Computed values

Within Boltzmann equation in the hybrid HSE06, with Sc's mass set to 88.9, thortveitite (Sc2Si2O7) (space group C2/m) (temperature: 300, mass of: Sc, mass: 88.9) is found to have an off-diagonal share of the phonon thermal conductivity at room temperature in an HSE06 BTE calculation with the mass of one atomic species changed of 3.48 %, a Γ_4ph/Γ_total of heat-carrying modes (300 K, BTE, HSE06, modified mass for one element) of 16.5 %, a phonon mean free path at 50% cumulative lattice thermal conductivity at room temperature (BTE, HSE06, one element's mass changed) of 48.0 nm, a HSE06 phonon BTE thermal conductivity in the a direction at room temperature with a modified mass for one atomic species of 9.51 W/(m K), a κph,b (300 K, HSE06 BTE, modified mass for one atomic species) of 7.70 W/(m K) and a HSE06 phonon thermal conductivity in the c direction at room temperature from the Boltzmann transport equation with the mass of one atomic species changed of 9.72 W/(m K).
Zn2TaN3 (space group Cmc2_1) (temperature: 300, grain: 50, mass of: N, mass: 100.0) was studied in Boltzmann equation in the hybrid HSE06, with N's mass set to 100, where its off-diagonal share of the phonon thermal conductivity at room temperature in an HSE06 BTE calculation with the mass of one atomic species changed equals 1.00 %, its Γ_4ph/Γ_total of heat-carrying modes (300 K, BTE, HSE06, modified mass for one element) equals 7.3 %, its phonon mean free path at 50% cumulative lattice thermal conductivity at room temperature (BTE, HSE06, one element's mass changed) equals 56.9 nm, its HSE06 phonon BTE thermal conductivity in the a direction at room temperature with a modified mass for one atomic species equals 13.52 W/(m K), its κph,b (300 K, HSE06 BTE, modified mass for one atomic species) equals 14.32 W/(m K) and its HSE06 phonon thermal conductivity in the c direction at room temperature from the Boltzmann transport equation with the mass of one atomic species changed equals 18.81 W/(m K).
LiTaTeO6 (space group R3) (temperature: 300, mass of: Li, mass: 23.0) was studied in Boltzmann equation in the hybrid HSE06, with Li's mass set to 23, where its off-diagonal share of the phonon thermal conductivity at room temperature in an HSE06 BTE calculation with the mass of one atomic species changed equals 4.99 %, its Γ_4ph/Γ_total of heat-carrying modes (300 K, BTE, HSE06, modified mass for one element) equals 11.4 %, its phonon mean free path at 50% cumulative lattice thermal conductivity at room temperature (BTE, HSE06, one element's mass changed) equals 42.9 nm, its HSE06 phonon BTE thermal conductivity in the a direction at room temperature with a modified mass for one atomic species equals 6.39 W/(m K), its κph,b (300 K, HSE06 BTE, modified mass for one atomic species) equals 6.39 W/(m K) and its HSE06 phonon thermal conductivity in the c direction at room temperature from the Boltzmann transport equation with the mass of one atomic species changed equals 10.25 W/(m K).
wülfingite (Zn(OH)2) (temperature: 300, mass of: H, mass: 16.0) was studied in Boltzmann equation in the hybrid HSE06, with H's mass set to 16, where its off-diagonal share of the phonon thermal conductivity at room temperature in an HSE06 BTE calculation with the mass of one atomic species changed equals 5.61 %, its Γ_4ph/Γ_total of heat-carrying modes (300 K, BTE, HSE06, modified mass for one element) equals 18.9 %, its phonon mean free path at 50% cumulative lattice thermal conductivity at room temperature (BTE, HSE06, one element's mass changed) equals 34.2 nm, its HSE06 phonon BTE thermal conductivity in the a direction at room temperature with a modified mass for one atomic species equals 3.77 W/(m K), its κph,b (300 K, HSE06 BTE, modified mass for one atomic species) equals 3.94 W/(m K) and its HSE06 phonon thermal conductivity in the c direction at room temperature from the Boltzmann transport equation with the mass of one atomic species changed equals 4.54 W/(m K).
Sc2O2S (space group P-3m1) (temperature: 300, mass of: Sc, mass: 175.0) was studied in Boltzmann equation in the hybrid HSE06, with Sc's mass set to 175, where its off-diagonal share of the phonon thermal conductivity at room temperature in an HSE06 BTE calculation with the mass of one atomic species changed equals 1.00 %, its Γ_4ph/Γ_total of heat-carrying modes (300 K, BTE, HSE06, modified mass for one element) equals 5.0 %, its phonon mean free path at 50% cumulative lattice thermal conductivity at room temperature (BTE, HSE06, one element's mass changed) equals 32.6 nm, its HSE06 phonon BTE thermal conductivity in the a direction at room temperature with a modified mass for one atomic species equals 11.85 W/(m K), its κph,b (300 K, HSE06 BTE, modified mass for one atomic species) equals 11.85 W/(m K) and its HSE06 phonon thermal conductivity in the c direction at room temperature from the Boltzmann transport equation with the mass of one atomic species changed equals 7.48 W/(m K).
aragonite-type SrCO3 (temperature: 300, mass of: O, mass: 40.0) was studied in Boltzmann equation in the hybrid HSE06, with O's mass set to 40, where its off-diagonal share of the phonon thermal conductivity at room temperature in an HSE06 BTE calculation with the mass of one atomic species changed equals 15.50 %, its Γ_4ph/Γ_total of heat-carrying modes (300 K, BTE, HSE06, modified mass for one element) equals 25.0 %, its phonon mean free path at 50% cumulative lattice thermal conductivity at room temperature (BTE, HSE06, one element's mass changed) equals 8.9 nm, its HSE06 phonon BTE thermal conductivity in the a direction at room temperature with a modified mass for one atomic species equals 1.75 W/(m K), its κph,b (300 K, HSE06 BTE, modified mass for one atomic species) equals 1.98 W/(m K) and its HSE06 phonon thermal conductivity in the c direction at room temperature from the Boltzmann transport equation with the mass of one atomic species changed equals 1.89 W/(m K).
wurtzite-derived Mg2SbN3 (temperature: 300, grain: 50, mass of: Sb, mass: 24.3) was studied in Boltzmann equation in the hybrid HSE06, with Sb's mass set to 24.3, where its off-diagonal share of the phonon thermal conductivity at room temperature in an HSE06 BTE calculation with the mass of one atomic species changed equals 0.60 %, its Γ_4ph/Γ_total of heat-carrying modes (300 K, BTE, HSE06, modified mass for one element) equals 3.0 %, its phonon mean free path at 50% cumulative lattice thermal conductivity at room temperature (BTE, HSE06, one element's mass changed) equals 151.5 nm, its HSE06 phonon BTE thermal conductivity in the a direction at room temperature with a modified mass for one atomic species equals 54.51 W/(m K), its κph,b (300 K, HSE06 BTE, modified mass for one atomic species) equals 61.23 W/(m K) and its HSE06 phonon thermal conductivity in the c direction at room temperature from the Boltzmann transport equation with the mass of one atomic species changed equals 69.61 W/(m K).
dolomite-type SrSn(BO3)2 (space group R-3) (temperature: 300, mass of: Sr, mass: 40.1) was studied in Boltzmann equation in the hybrid HSE06, with Sr's mass set to 40.1, where its off-diagonal share of the phonon thermal conductivity at room temperature in an HSE06 BTE calculation with the mass of one atomic species changed equals 3.23 %, its Γ_4ph/Γ_total of heat-carrying modes (300 K, BTE, HSE06, modified mass for one element) equals 6.5 %, its phonon mean free path at 50% cumulative lattice thermal conductivity at room temperature (BTE, HSE06, one element's mass changed) equals 37.0 nm, its HSE06 phonon BTE thermal conductivity in the a direction at room temperature with a modified mass for one atomic species equals 9.92 W/(m K), its κph,b (300 K, HSE06 BTE, modified mass for one atomic species) equals 9.92 W/(m K) and its HSE06 phonon thermal conductivity in the c direction at room temperature from the Boltzmann transport equation with the mass of one atomic species changed equals 5.16 W/(m K).
OsAl3 (space group P4_2/mnm) (temperature: 300, mass of: Os, mass: 21.6) was studied in Boltzmann equation in the hybrid HSE06, with Os's mass set to 21.6, where its off-diagonal share of the phonon thermal conductivity at room temperature in an HSE06 BTE calculation with the mass of one atomic species changed equals 2.45 %, its Γ_4ph/Γ_total of heat-carrying modes (300 K, BTE, HSE06, modified mass for one element) equals 4.2 %, its phonon mean free path at 50% cumulative lattice thermal conductivity at room temperature (BTE, HSE06, one element's mass changed) equals 123.7 nm, its HSE06 phonon BTE thermal conductivity in the a direction at room temperature with a modified mass for one atomic species equals 13.67 W/(m K), its κph,b (300 K, HSE06 BTE, modified mass for one atomic species) equals 13.67 W/(m K) and its HSE06 phonon thermal conductivity in the c direction at room temperature from the Boltzmann transport equation with the mass of one atomic species changed equals 13.16 W/(m K).
BaYCuTe3 (space group Cmcm) (temperature: 300, mass of: Te, mass: 32.1) was studied in Boltzmann equation in the hybrid HSE06, with Te's mass set to 32.1, where its off-diagonal share of the phonon thermal conductivity at room temperature in an HSE06 BTE calculation with the mass of one atomic species changed equals 8.36 %, its Γ_4ph/Γ_total of heat-carrying modes (300 K, BTE, HSE06, modified mass for one element) equals 17.6 %, its phonon mean free path at 50% cumulative lattice thermal conductivity at room temperature (BTE, HSE06, one element's mass changed) equals 13.1 nm, its HSE06 phonon BTE thermal conductivity in the a direction at room temperature with a modified mass for one atomic species equals 2.42 W/(m K), its κph,b (300 K, HSE06 BTE, modified mass for one atomic species) equals 0.99 W/(m K) and its HSE06 phonon thermal conductivity in the c direction at room temperature from the Boltzmann transport equation with the mass of one atomic species changed equals 1.24 W/(m K).
Within Boltzmann equation in the hybrid HSE06, with O's mass set to 4, LN-type ZnSnO3 (temperature: 300, mass of: O, mass: 4.0) is found to have an off-diagonal share of the phonon thermal conductivity at room temperature in an HSE06 BTE calculation with the mass of one atomic species changed of 2.43 %, a Γ_4ph/Γ_total of heat-carrying modes (300 K, BTE, HSE06, modified mass for one element) of 13.8 %, a phonon mean free path at 50% cumulative lattice thermal conductivity at room temperature (BTE, HSE06, one element's mass changed) of 65.6 nm, a HSE06 phonon BTE thermal conductivity in the a direction at room temperature with a modified mass for one atomic species of 12.81 W/(m K), a κph,b (300 K, HSE06 BTE, modified mass for one atomic species) of 12.81 W/(m K) and a HSE06 phonon thermal conductivity in the c direction at room temperature from the Boltzmann transport equation with the mass of one atomic species changed of 14.24 W/(m K).
Within Boltzmann equation in the hybrid HSE06, with As's mass set to 31, Be2Si2AsP3 (space group C2) (temperature: 300, mass of: As, mass: 31.0) is found to have an off-diagonal share of the phonon thermal conductivity at room temperature in an HSE06 BTE calculation with the mass of one atomic species changed of 0.00 %, a Γ_4ph/Γ_total of heat-carrying modes (300 K, BTE, HSE06, modified mass for one element) of 5.0 %, a phonon mean free path at 50% cumulative lattice thermal conductivity at room temperature (BTE, HSE06, one element's mass changed) of 579.6 nm, a HSE06 phonon BTE thermal conductivity in the a direction at room temperature with a modified mass for one atomic species of 127.51 W/(m K), a κph,b (300 K, HSE06 BTE, modified mass for one atomic species) of 117.70 W/(m K) and a HSE06 phonon thermal conductivity in the c direction at room temperature from the Boltzmann transport equation with the mass of one atomic species changed of 121.75 W/(m K).